{"formula": "In-Zn-O in the amorphous phase (In:Zn at. ratio 2:1)", "case": "O atom (bonded to 2 In and 2 Zn at 2.00 to 2.19 Å), pristine, quenched model 5", "xc": "HSE06 on r²SCAN geometries", "remark": "such values missed their lab check; a learned potential made the glass", "¹⁷O quadrupolar coupling constant C_Q [MHz]": 2.82}
{"formula": "amorphous In-Zn oxide (In:Zn = 1:2)", "case": "O atom (bonded to 2 In and 2 Zn; 3.03 Å from the defect) at an O vacancy holding two H (charge 0; as two H on metals; the missing O was bonded to 1 In and 3 Zn; nearest metals Zn at 1.8 Å, In at 1.8 Å, Zn at 2.2 Å, Zn at 2.7 Å and In at 3.2 Å)", "xc": "LAK on r²SCAN geometries", "remark": "such values missed their lab check; a learned potential made the glass", "¹⁷O quadrupolar coupling constant C_Q [MHz]": 2.11}
{"formula": "amorphous multicomponent oxide with In, Ga and Zn cations in a mole ratio of 1:2:1", "case": "O atom (bonded to 2 Ga and 1 Zn; 3.79 Å from the defect) at an O vacancy (charge +2; the missing O was bonded to 1 In, 1 Ga and 1 Zn; nearest metals Zn at 2.5 Å, In at 2.8 Å, Ga at 2.9 Å, Ga at 3.2 Å and Zn at 3.3 Å)", "xc": "LAK on r²SCAN geometries", "remark": "such values missed their lab check; a learned potential made the glass", "¹⁷O quadrupolar coupling constant C_Q [MHz]": 5.04}
{"formula": "amorphous In-Ga oxide (In:Ga = 1:2)", "case": "O atom (bonded to 2 In and 2 Ga; to 2 In and 1 Ga without the defect; 3.67 Å from the defect) at interstitial H (charge -1; as a hydroxyl; nearest metals Ga at 2.5 Å, In at 2.7 Å, Ga at 2.8 Å, Ga at 3.0 Å and In at 3.1 Å)", "xc": "r2SCAN meta-GGA", "remark": "such values missed their lab check; a learned potential made the glass; metals trap two of the electrons, and in HSE06 such forms are almost never as stable as charge +1", "¹⁷O quadrupolar coupling constant C_Q [MHz]": -3.46, "asymmetry parameter of the nuclear quadrupole interaction": 0.55}
{"formula": "Ga-Zn-O in the amorphous phase (Ga:Zn at. ratio 1:1)", "case": "O atom (bonded to 3 Ga and 1 Zn at 1.83 to 2.20 Å), pristine, quenched model 6", "xc": "r2SCAN meta-GGA", "remark": "such values missed their lab check; a learned potential made the glass", "¹⁷O quadrupolar coupling constant C_Q [MHz]": -3.10, "asymmetry parameter of the nuclear quadrupole interaction": 0.72}
{"formula": "amorphous multicomponent oxide with In, Ga and Zn cations in a mole ratio of 3:2:1", "case": "O atom (bonded to 2 In, 1 Ga and 1 Zn at 1.94 to 2.13 Å), pristine, quenched model 7", "xc": "HSE06 on r²SCAN geometries", "remark": "such values missed their lab check; a learned potential made the glass", "¹⁷O quadrupolar coupling constant C_Q [MHz]": 2.91}
{"formula": "amorphous In-Ga-Zn oxide (In:Ga:Zn = 2:3:1)", "case": "O atom (bonded to 1 In and 2 Ga; 3.32 Å from the defect) at an O vacancy holding two H (charge 0; as two H on metals; the missing O was bonded to 1 In and 2 Ga; nearest metals Ga at 1.8 Å, In at 2.2 Å, Ga at 2.4 Å, Ga at 3.4 Å and Ga at 3.8 Å)", "xc": "LAK on r²SCAN geometries", "remark": "such values missed their lab check; a learned potential made the glass", "¹⁷O quadrupolar coupling constant C_Q [MHz]": 2.65}
{"formula": "amorphous form of Ga2O3", "case": "O atom (bonded to 3 Ga; 1.81 Å from the defect) at interstitial H (charge +1; as a hydroxyl; nearest metals Ga at 2.4 Å, Ga at 2.5 Å, Ga at 2.8 Å, Ga at 3.0 Å and Ga at 3.1 Å)", "xc": "LAK on r²SCAN geometries", "remark": "such values missed their lab check; a learned potential made the glass; includes a lasting rearrangement of the glass", "¹⁷O quadrupolar coupling constant C_Q [MHz]": -4.27}
{"formula": "In-Zn-O in the amorphous phase (In:Zn at. ratio 1:3)", "case": "O atom (bonded to 2 In and 2 Zn; 3.82 Å from the defect) at an O vacancy (charge +2; the missing O was bonded to 1 In and 3 Zn; nearest metals Zn at 2.3 Å, In at 2.3 Å, Zn at 2.6 Å, Zn at 2.7 Å and Zn at 2.7 Å)", "xc": "r2SCAN meta-GGA", "remark": "such values missed their lab check; a learned potential made the glass; the sign means little, as η is near 1", "¹⁷O quadrupolar coupling constant C_Q [MHz]": 1.30, "asymmetry parameter of the nuclear quadrupole interaction": 0.92}
{"formula": "In-Ga-O in the amorphous phase (In:Ga at. ratio 2:1)", "case": "O atom (bonded to 3 In and 1 Ga; 2.60 Å from the defect) at an O vacancy holding two H (charge +2; as one H on metal and a hydroxyl; the missing O was bonded to 2 In and 2 Ga; nearest metals Ga at 1.9 Å, In at 2.2 Å, In at 2.3 Å, Ga at 3.3 Å and Ga at 3.5 Å)", "xc": "HSE06 on r²SCAN geometries", "remark": "such values missed their lab check; a learned potential made the glass", "¹⁷O quadrupolar coupling constant C_Q [MHz]": -2.84}
{"formula": "In-Ga-O in the amorphous phase (In:Ga at. ratio 1:5)", "case": "O atom (bonded to 3 Ga; to 2 Ga without the defect; 3.30 Å from the defect) at interstitial H (charge -1; as a hydroxyl; nearest metals Ga at 2.3 Å, Ga at 2.5 Å, Ga at 2.6 Å, Ga at 2.7 Å and Ga at 2.9 Å)", "xc": "r2SCAN meta-GGA", "remark": "such values missed their lab check; a learned potential made the glass; metals trap two of the electrons, and in HSE06 such forms are almost never as stable as charge +1; includes a lasting rearrangement of the glass", "¹⁷O quadrupolar coupling constant C_Q [MHz]": 4.61, "asymmetry parameter of the nuclear quadrupole interaction": 0.73}
{"formula": "Ga-Zn-O in the amorphous phase (Ga:Zn at. ratio 2:1)", "case": "O atom (bonded to 4 Zn at 1.93 to 2.06 Å), pristine, quenched model 7", "xc": "r2SCAN meta-GGA", "remark": "such values missed their lab check; a learned potential made the glass", "¹⁷O quadrupolar coupling constant C_Q [MHz]": 1.69, "asymmetry parameter of the nuclear quadrupole interaction": 0.48}
{"formula": "amorphous In-Ga oxide (In:Ga = 3:1)", "case": "O atom (bonded to 3 In and 1 Ga at 1.89 to 2.41 Å), defect-free, quenched sample 8", "xc": "HSE06 on r²SCAN geometries", "remark": "such values missed their lab check; a learned potential made the glass", "¹⁷O quadrupolar coupling constant C_Q [MHz]": -2.42}
{"formula": "amorphous multicomponent oxide with In, Ga and Zn cations in a mole ratio of 1:4:1", "case": "O atom (bonded to 3 Ga; 3.82 Å from the defect) at an O vacancy holding one H (charge +1; as H on metal; the missing O was bonded to 2 Ga and 1 Zn; nearest metals Ga at 1.7 Å, Ga at 2.2 Å, Zn at 2.7 Å, Ga at 2.9 Å and Ga at 3.5 Å)", "xc": "r2SCAN meta-GGA", "remark": "such values missed their lab check; a learned potential made the glass", "¹⁷O quadrupolar coupling constant C_Q [MHz]": 5.81, "asymmetry parameter of the nuclear quadrupole interaction": 0.29}
{"formula": "amorphous In-Zn oxide (In:Zn = 1:1)", "case": "O atom (bonded to 2 In and 2 Zn at 1.96 to 2.22 Å), defect-free, quenched sample 6", "xc": "HSE06 on r²SCAN geometries", "remark": "such values missed their lab check; a learned potential made the glass; the sign means little, as η is near 1", "¹⁷O quadrupolar coupling constant C_Q [MHz]": 2.09}
{"formula": "amorphous multicomponent oxide with In, Ga and Zn cations in a mole ratio of 5:1:3", "case": "O atom (bonded to 1 In, 1 Ga and 1 Zn; 2.99 Å from the defect) at interstitial H (charge -1; as a hydroxyl; nearest metals Zn at 2.6 Å, In at 2.6 Å, Ga at 2.6 Å, Zn at 2.6 Å and Ga at 2.7 Å)", "xc": "r2SCAN meta-GGA", "remark": "such values missed their lab check; a learned potential made the glass; it may ionize in a larger cell; metals trap two of the electrons, and in HSE06 such forms are almost never as stable as charge +1; includes a lasting rearrangement of the glass", "¹⁷O quadrupolar coupling constant C_Q [MHz]": 5.09, "asymmetry parameter of the nuclear quadrupole interaction": 0.67}